First-principles data

| compound | symmetry | system | functional | remark | result |
|---|---|---|---|---|---|
| Pb4S3 (lead sulfide) | C2/m, No. 12 | - | r²SCAN | - | electronic density of states near the Fermi level (within about 0.4 eV) 0.340 states/eV per atom |
| Y2CdGe2 | P4/mbm | Ga substituting for Ge, 1 in 12 | HSE06 | - | electronic density of states near the Fermi level (within about 0.4 eV) 0.265 states/eV per atom |
| NiSi (nickel silicide) | Pmmn, No. 59 | substitutional Zn impurity at the Si site (Zn_Si), 1-in-16 replacement | SG4 | - | electronic density of states near the Fermi level (within about 0.4 eV) 0.238 states/eV per atom |
| RuPtNi3Al3 intermetallic | Amm2, No. 38 | - | HSE06 | - | electronic density of states near the Fermi level (within about 0.4 eV) 0.332 states/eV per atom |
| Fe3Si | Fm-3m | V substituting for Si, 1 in 8 | PBEsol | doubtful | electronic density of states near the Fermi level (within about 0.4 eV) 0.909 states/eV per atom; spin polarization P close to the Fermi level 19.05 %; total magnetization of the cell 37.24 Bohr magnetons; largest on-site spin moment 2.515 Bohr magnetons |
| CSiGe2 | Pmn21, No. 31 | - | PBEsol | - | electronic density of states near the Fermi level (within about 0.4 eV) 0.070 states/eV per atom; enthalpy of mixing ΔH_mix from the Pmmn end members CSi3 and CGe3 3.397 meV atom⁻¹ |
| NbCoAl intermetallic | Amm2, No. 38 | - | HSE06 | - | electronic density of states near the Fermi level (within about 0.4 eV) 0.613 states/eV per atom |
| La3Rh9P2 (lanthanum rhodium phosphide) | P-3m1, No. 164 | substitutional S impurity at the P site (S_P), 1-in-4 replacement | HSE06 | - | electronic density of states near the Fermi level (within about 0.4 eV) 0.440 states/eV per atom |
| OsOCl2 | Immm, No. 71 | substitutional F impurity at the O site (F_O), 1-in-9 replacement | r2SCAN+D3(BJ) | doubtful | electronic density of states near the Fermi level (within about 0.4 eV) 0.252 states/eV per atom |
| Fe13Co3 | P4/mmm | neutral Fe vacancy (site 1 of 4), 32-atom cell | PBEsol | - | electronic density of states near the Fermi level (within about 0.4 eV) 0.830 states/eV per atom; spin polarization P close to the Fermi level 13.36 %; largest on-site spin moment 2.583 Bohr magnetons |
| MoPd9Ag2 intermetallic | P4/mmm, No. 123 | neutral Pd monovacancy (V_Pd) (site 2 of 4), periodic cell with 24 atoms | optB88-vdW | - | electronic density of states near the Fermi level (within about 0.4 eV) 0.950 states/eV per atom |
| LaSc2O4 (lanthanum scandium oxide) | Fd-3m, No. 227 | - | PBEsol | - | electronic density of states near the Fermi level (within about 0.4 eV) 0.382 states/eV per atom |
| Hf4TaC3N2 | Cm, No. 8 | - | MGGAC | - | electronic density of states near the Fermi level (within about 0.4 eV) 0.230 states/eV per atom |
| ZnWN2 | P63mc | Ta substituting for W, 1 in 8 | r²SCAN | - | electronic density of states near the Fermi level (within about 0.4 eV) 0.081 states/eV per atom |
| La8RhGe5 (lanthanum rhodium germanide) | I-4, No. 82 | - | HSE06 | - | electronic density of states near the Fermi level (within about 0.4 eV) 0.361 states/eV per atom |
| Ti5Ge3 (titanium germanide) | Fmmm, No. 69 | neutral Ti monovacancy (V_Ti) (14-fold site), periodic cell with 32 atoms | PBEsol | - | electronic density of states near the Fermi level (within about 0.4 eV) 1.009 states/eV per atom |
| A15 Ti3Ir | - | substitutional Zr impurity at the Ir site (Zr_Ir), 1-in-8 replacement | r2SCAN+D3(BJ)+SOC | - | electronic density of states near the Fermi level (within about 0.4 eV) 1.220 states/eV per atom |
| ordered Sn0.125Ge0.75Si0.125 | Cm, No. 8 | - | r²SCAN | - | electronic density of states near the Fermi level (within about 0.4 eV) 0.043 states/eV per atom |
| AlB2-type MgB2 | - | substitutional Zr impurity at the Mg site (Zr_Mg), 12.5% Zr-doped | r²SCAN | - | electronic density of states near the Fermi level (within about 0.4 eV) 0.192 states/eV per atom |
| W2RuAl5 intermetallic | P4/mmm, No. 123 | substitutional Ga impurity at the Al site (Ga_Al) (next to 8 Al and 4 W), 1-in-20 replacement | HSE06 | - | electronic density of states near the Fermi level (within about 0.4 eV) 0.415 states/eV per atom |
| In2Al2N3P | P3m1, No. 156 | - | HISS | - | electronic density of states near the Fermi level (within about 0.4 eV) 0.082 states/eV per atom |
| PtPd3In4 intermetallic | R3, No. 146 | neutral Pt monovacancy (V_Pt), periodic cell with 32 atoms | HSE12 | doubtful | electronic density of states near the Fermi level (within about 0.4 eV) 0.227 states/eV per atom |
| Sr3MgO (strontium magnesium oxide) | Pm-3m, No. 221 | substitutional F impurity at the O site (F_O), 1-in-8 replacement | LDA | - | electronic density of states near the Fermi level (within about 0.4 eV) 0.688 states/eV per atom |
| Sc2MoGa5 intermetallic | I4mm, No. 107 | neutral Mo monovacancy (V_Mo), periodic cell with 32 atoms | HSEsol | - | electronic density of states near the Fermi level (within about 0.4 eV) 0.325 states/eV per atom |
| A15 Mo3Si | - | substitutional Au impurity at the Si site (Au_Si), 1-in-8 replacement | HSE06 | - | electronic density of states near the Fermi level (within about 0.4 eV) 0.400 states/eV per atom |
| rock-salt CdO | - | - | PBEsol | - | electronic density of states near the Fermi level (within about 0.4 eV) 0.270 states/eV per atom |
| Cu3AsS4 | P-43m, No. 215 | substitutional In impurity at the Cu site (In_Cu), 1-in-12 replacement | PBEsol | - | electronic density of states near the Fermi level (within about 0.4 eV) 0.358 states/eV per atom |
| Pd2Au3In3 intermetallic | P31m, No. 157 | - | HSE06 | - | electronic density of states near the Fermi level (within about 0.4 eV) 0.184 states/eV per atom |
| Nb6WIr intermetallic | Amm2, No. 38 | substitutional Sn impurity at the Nb site (Sn_Nb) (site 2 of 4), 4.17% Sn-doped | rev-vdW-DF2 | - | electronic density of states near the Fermi level (within about 0.4 eV) 0.689 states/eV per atom |
| Y3Pt2Zn9 intermetallic | C2/m, No. 12 | neutral Y monovacancy (V_Y) (next to 2 Pt and 14 Zn), periodic cell with 28 atoms | r²SCAN | - | electronic density of states near the Fermi level (within about 0.4 eV) 0.436 states/eV per atom |
| picotpaulite (Fe2TlS3) | - | - | r²SCAN | - | electronic density of states near the Fermi level (within about 0.4 eV) 0.589 states/eV per atom |
| Hf2Ti2BiSb | I4mm | In substituting for Sb, 1 in 5 | r2SCAN-L | - | electronic density of states near the Fermi level (within about 0.4 eV) 0.696 states/eV per atom |